Within RPBE on r²SCAN geometries, substitutional Pd on the Ir site (Pd_{Ir}) in AlIr (#221) (remark: not checked against measurements) is found to have a dissolution energy of Pd with elemental bulk Pd and Ir as reference states of 0.41 eV. Within r²SCAN+rVV10 on r²SCAN geometries, Co interstitial in a-Na2Si2O5 (charge +3, Fermi level at mid-gap, mean over cells' lowest sites) (remark: not checked against measurements; a learned potential made the glass) is found to have a solution energy relative to bulk Co of 3.75 eV and a dissolution energy with respect to a free Co atom of -1.14 eV. Substitutional Sc on the Mo site (Sc_{Mo}) in molybdenum mononitride (#62) (rich limits set by the pure elements or spontaneous vacancies, ignoring other compounds) was studied in PBEsol on r²SCAN geometries (remark: not checked against measurements; the perfect host can distort, which makes this less sure), where its heat of solution of bulk scandium at the Mo-rich limit equals -2.49 eV and its heat of solution of bulk scandium at the N-rich limit equals -3.56 eV. Substitutional Zn on the Nb site (Zn_{Nb}) in niobium disilicide (#180) was studied in optB86b-vdW on r²SCAN geometries (remark: not checked against measurements), where its dissolution energy of Zn with elemental bulk Zn and Nb as reference states equals 3.64 eV. Substitutional Ge on the N site (Ge_{N}) in tantalum nitride (#189) was studied in PBEsol on r²SCAN geometries (remark: not checked against measurements; may not be converged with the cell's size), where its heat of solution of germanium (references: bulk Ge, N2) equals 7.16 eV. Within PBEsol on r²SCAN geometries, Mn on Si's site in IrSi (Pnma) (rich limits set by the pure elements or spontaneous vacancies, ignoring other compounds) (remark: not checked against measurements) is found to have a heat of solution of bulk manganese at the Ir-rich limit of 1.11 eV and a heat of solution of bulk manganese at the Si-rich limit of 2.57 eV. I at an interstitial site (I_{i}) in titanium disilicide (#70) (most stable site, I takes a site of Si and pushes that atom out, I next to 5 Ti and 10 Si, host Si displaced off the lattice sites, I taken from I2 gas) was studied in RPBE on rescaled r²SCAN geometries (remark: not checked against measurements; the small cell strains the interstitial, raising its energy), where its solution energy without ZPE correction equals 5.05 eV and its heat of solution with the ZPE correction calculated in r2SCAN equals 5.08 eV. Within r²SCAN+rVV10 on r²SCAN geometries, Co interstitial in a-Si4O5N2 (charge 0, mean over cells' lowest sites) (remark: not checked against measurements; a learned potential made the glass; charge or spin leaves the guest in some cells) is found to have a solution energy relative to bulk Co of 1.75 eV and a dissolution energy with respect to a free Co atom of -3.15 eV. Substitutional La (La_{W}) in tungsten (#223) (the lowest of the inequivalent sites) was studied in r2SCAN (remark: not checked against measurements), where its solution energy of La relative to bulk La equals 4.91 eV. Within RPBE on r²SCAN geometries, substitutional Fe on the Ni site (Fe_{Ni}) in trinickel silicide (#221) (rich limits set by the pure elements or spontaneous vacancies, ignoring other compounds) (remark: not checked against measurements) is found to have a heat of solution of bulk iron at the Ni-rich limit of 0.52 eV and a heat of solution of bulk iron at the Si-rich limit of -0.05 eV. Within optB86b-vdW on r²SCAN geometries, substitutional Mn on the B site (Mn_{B}) in niobium diboride (#191) (remark: not checked against measurements) is found to have a dissolution energy of Mn with elemental bulk Mn and B as reference states of 1.76 eV. Within PBEsol on rescaled r²SCAN geometries, O bound to the Nb vacancy in niobium carbide (#225) (O next to 5 Nb, host C displaced off the lattice sites, including the vacancy's formation, O taken from H2O with release of H2, removed Nb referred to the pure element) (remark: not checked against measurements; the defect's cell may have distorted, which slightly raises its energy) is found to have a solution energy without ZPE correction of 5.01 eV and a heat of solution with the ZPE correction calculated in r2SCAN of 4.77 eV. Substitutional Be on the Al site (Be_{Al}) in Al3Ni2 (#164) (the lowest of the inequivalent sites, rich limits set by the pure elements or spontaneous vacancies, ignoring other compounds) was studied in RPBE on r²SCAN geometries (remark: not checked against measurements), where its heat of solution of bulk beryllium at the Ni-rich limit equals -0.10 eV and its heat of solution of bulk beryllium at the Al-rich limit equals 0.89 eV. N bound to the Ni vacancy in nickel disilicide (#225) (N next to 3 Si, including the vacancy's formation, N taken from NH3 with release of H2, removed Ni referred to the pure element) was studied in PBEsol on rescaled r²SCAN geometries (remark: not checked against measurements), where its solution energy without ZPE correction equals 3.84 eV and its heat of solution with the ZPE correction calculated in r2SCAN equals 3.44 eV. Within optB86b-vdW on r²SCAN geometries, substitutional Os on the Ni site (Os_{Ni}) in nickel monoaluminide (#221) (remark: not checked against measurements) is found to have a dissolution energy of Os with elemental bulk Os and Ni as reference states of 0.63 eV. Within RPBE on r²SCAN geometries, K on Ta's site in TaSi2 (P6222) (remark: not checked against measurements) is found to have a dissolution energy of K with elemental bulk K and Ta as reference states of 6.83 eV. Ni interstitial in a-LaAlO3 (charge 0, mean over cells' lowest sites) was studied in r²SCAN+rVV10 on r²SCAN geometries (remark: not checked against measurements; a learned potential made the glass), where its solution energy relative to bulk Ni equals 1.58 eV and its dissolution energy with respect to a free Ni atom equals -3.27 eV. Within PBEsol on r²SCAN geometries, substitutional La on the Nb site (La_{Nb}) in niobium trialuminide (#139) (remark: not checked against measurements) is found to have a dissolution energy of La with elemental bulk La and Nb as reference states of 2.69 eV. Within r2SCAN, an extra Rh atom in amorphous Y2Si2O7 (charge 0, mean over cells' lowest sites) (remark: not checked against measurements; a learned potential made the glass) is found to have a solution energy relative to bulk Rh of 3.05 eV and a dissolution energy with respect to a free Rh atom of -2.35 eV. Sb on V's site in V2N (P-31m) was studied in optB86b-vdW on r²SCAN geometries (remark: not checked against measurements), where its dissolution energy of Sb with elemental bulk Sb and V as reference states equals 4.96 eV. La on Zr's site in ZrN (Fm-3m) was studied in PBEsol on r²SCAN geometries (remark: not checked against measurements), where its dissolution energy of La with elemental bulk La and Zr as reference states equals 2.20 eV. a-SiO2 with one OH per six Si and one extra Rh atom (charge -1, Fermi level at mid-gap, mean over cells' lowest sites) was studied in HSE06 on r²SCAN geometries (remark: not checked against measurements; the glass is a bond-switching model; the glass settled further in some cells), where its dissolution energy with respect to a free Rh atom equals 0.24 eV. Cd on Si's site in Mo3Si (Pm-3n) was studied in PBEsol on r²SCAN geometries (remark: not checked against measurements), where its dissolution energy of Cd with elemental bulk Cd and Si as reference states equals 2.71 eV. Within RPBE on r²SCAN geometries, Al at an interstitial site (Al_{i}) in rhodium silicide (#62) (remark: not checked against measurements; it pushes an atom of Si off its site) is found to have a solution energy of Al relative to bulk Al of 1.81 eV.